| formula | symmetry | method | calculated bandgap [eV] |
|---|---|---|---|
| cubic Mg2CuIn | Fm-3m | r2SCAN meta-GGA | 0.00 |